1. Ga9Al7O24 in P1: r²SCAN mass density 5.15 g/cm^3, decomposition energy (negative if stable) 28 meV atom⁻¹, cohesive energy Ec 5.56 eV/atom